Calculations on the (11-20) surface of TiCrAlC in P-6m2 (7.3 Å film) with DFT (LDA) yield a net magnetic moment of 0.00 μB/atom.